Computed values

crystal & space group & system & experimental value & method & remark & result \\
\hline
hexagonal InGaO3 & - & vacant Ga site (Va_{Ga}), in the growth that favours it most & - & r2SCAN with HSE06 band edges & - & formation energy (E_F = E_g/2) 6.41 eV \\
GaAl2P3 & Cc & P vacancy, site 4a at 0.37 0.42 0.13 & - & r2SCAN with HSE06 band edges & further charges may be stable & zero-phonon line for hole capture in charge state 0 1.43 eV; Franck-Condon shift d_FC for capture of a hole by a center of charge 0 0.52 eV; mean energy of the phonons coupled to hole capture by a centre of charge 0 22 meV; HR factor S, lower limit (h⁺ capture, charge state 0) 23.0; classical activation barrier to radiationless hole capture at a centre of charge 0 0.41 eV; peak emission energy E_em for hole capture at charge 0 (if radiative) 0.92 eV \\
KLiTe (potassium lithium telluride) & P4/nmm, No. 129 & migration of the Li interstitial, ion charge: 1, path: the easiest that leads in all three directions & - & r2SCAN+rVV10 on a learned potential's paths & - & 3D migration barrier 0.58 eV \\
spinel ZnSc2S4 & - & Zn-on-Sc antisite defect (Zn_{Sc}) & - & r2SCAN with HSE06 band edges & - & number of unpaired spins in charge state +1 0.00; number of unpaired spins in charge state 0 1; number of unpaired spins in charge state -1 0.00 \\
barium orthogermanate (Ba2GeO4) & P21/c, No. 14 & substitutional La impurity at the Ba site (La_{Ba}), site 4e at 0.04 -0.0 0.3 & - & hybrid DFT (HSE06) & - & (1+/1-) defect level above the top of the valence band 4.41 eV; (1+/1-) defect level below the bottom of the conduction band 1.42 eV \\
rocksalt lanthanum phosphide (110) & - & terminated by LaP over LaP & - & r2SCAN+rVV10 & - & vertical relaxation of surface lanthanum (negative towards the centre of the slab) -0.14 Å; vertical relaxation of surface phosphorus (negative towards the centre of the slab) -0.10 Å \\
alpha-MnTe & P63/mmc & (10-10) surface, ending in Te over 2 Mn & - & r2SCAN+rVV10 & - & surface energy 0.62 J/m^2 \\
TaI2Cl3 & P-1, No. 2 & vacant I site (Va_{I}), site 2i at 0.5 0.61 0.35, in equilibrium with the phases into which the crystal would decompose & - & r2SCAN+rVV10 with HSE06 band edges & further charges may be stable & E_f(q = +1, E_F = E_VBM) -0.38 eV; E_f(q = 0, E_F = E_VBM) 0.83 eV; E_f(q = -1, E_F = E_VBM) 3.33 eV \\
Cu2P7 & C2/m & interstitial H & - & r2SCAN with HSE06 band edges & further charges may be stable & zero-phonon line for hole capture in charge state -1 0.68 eV; Franck-Condon shift d_FC for capture of a hole by a center of charge -1 0.10 eV; peak emission energy E_em for hole capture at charge -1 (if radiative) 0.58 eV; FWHM at 300 K of the luminescence from hole capture by a centre of charge -1 0.21 eV \\
GeTa2O6 & Cc, No. 9 & substitutional Ga impurity at the Ge site (Ga_{Ge}) & - & r2SCAN with HSE06 band edges & - & zero-phonon line for hole capture in charge state -1 1.73 eV; Franck-Condon shift d_FC for capture of a hole by a center of charge -1 1.27 eV; mean energy of the phonons coupled to hole capture by a centre of charge -1 42 meV; HR factor S, lower limit (h⁺ capture, charge state -1) 30.1; classical activation barrier to radiationless hole capture at a centre of charge -1 0.04 eV \\
distrontium rhodate (Sr2RhO4) & I41/acd, No. 142 & (001)-oriented surface, terminated by O over Sr & - & DFT (r2SCAN) & - & Rh magnetic moment (topmost sites, within atomic spheres) 0.52 Bohr magnetons \\
Ge7Si25 (110) & P1, No. 1 & terminated by Ge2Si6 over 8 Si, from the bulk band edges & - & hybrid DFT (HSE06) & - & electron affinity χ 4.07 eV \\
calcium selenogallate (CaGa2Se4) & Fddd, No. 70 & hole self-trapping & - & DFT (r2SCAN) & no self-trapped carrier was found & polaron self-trapping energy 0.00 eV \\
CaAl2SiO6 & Cc & Ti on Al's site, site 4a at 0.3 0.4 0.97 & - & r2SCAN with HSE06 band edges & further charges may be stable & FWHM at 300 K of the luminescence from hole capture by a centre of charge 0 0.84 eV \\
Ho2Si4CN6 & P21/c, No. 14 & vacant N site (Va_{N}), site 4e at 0.26 0.53 0.78 & - & r2SCAN with HSE06 band edges & further charges may be stable & number of unpaired spins in charge state +3 0.00; number of unpaired spins in charge state +1 0.00; number of unpaired spins in charge state 0 1; number of unpaired spins in charge state -1 0.00 \\
Ca3AlP3 (calcium aluminum phosphide) & Pnma, No. 62 & Al-on-P antisite defect (Al_{P}), site 4c at 0.04 0.25 0.35, in the growth that favours it most & - & r2SCAN with HSE06 band edges & - & formation energy (E_F = E_g/2) 1.95 eV \\
silicon carbide (SiC) & P63mc, No. 186 & substitutional B impurity at the C site (B_{C}), site 2a at 0 0 0.17 & SiC (4H, P63mc): defect level above the valence band = 647 meV (for B, acceptor, photoluminescence); SiC (phase not stated): defect level above the valence band = 0.3 eV (for B, acceptor, approximate) & r2SCAN with HSE06 band edges & - & (1+/0) defect level above the top of the valence band 0.47 eV; (1+/0) defect level below the bottom of the conduction band 2.40 eV; (0/1-) defect level above the top of the valence band 1.02 eV; (0/1-) defect level below the bottom of the conduction band 1.85 eV \\
Ti3Si (titanium silicide) & P42/n, No. 86 & neutral vacant Si site (Va_{Si}), Si-rich & - & DFT (r2SCAN) & - & defect formation enthalpy ΔH_f 3.85 eV \\
FeNbTe2 (iron niobium telluride) & Pmna, No. 53 & - & - & r2SCAN+rVV10 & - & exfoliation energy per unit area 24.1 meV/Å^2; exfoliation energy per atom 77 meV/atom; single-layer electronic density of states at the Fermi energy 0.43 per eV per atom; monolayer work function 4.55 eV; monolayer total magnetic moment 2.1 μB per formula unit \\
ZrSi2-type hafnium disilicide (001) & - & terminated by HfSi2 over HfSi2 & HfSi2 (Cmcm): work function = 4.51 eV (298 K) & DFT (r2SCAN) & - & electron work function 4.37 eV \\
sodium ferrate(IV) (Na4FeO4) & P-1, No. 2 & (001)-oriented surface, terminated by Na over O, from the bulk band edges & - & hybrid DFT (HSE06) & - & electron affinity χ 1.99 eV \\
tin(IV) selenite (Sn(SeO3)2) & P21/c, No. 14 & (10-2)-oriented surface, terminated by O over O and O, from the bulk band edges & - & hybrid DFT (HSE06) & - & valence band maximum below the vacuum level 9.63 eV \\
anatase titanium dioxide & - & Cl interstitial (Cl_{i}) & - & hybrid DFT (HSE06) & - & (3+/1+) defect level above the top of the valence band 1.91 eV; (3+/1+) defect level below the bottom of the conduction band 1.76 eV; (1+/1-) defect level above the top of the valence band 2.41 eV; (1+/1-) defect level below the bottom of the conduction band 1.25 eV \\
barium germanate (BaGeO3) & P212121, No. 19 & Ge interstitial (Ge_{i}), in the growth that favours it most & - & r2SCAN with HSE06 band edges & - & E_f(q = -2, E_F = E_VBM) 12.39 eV \\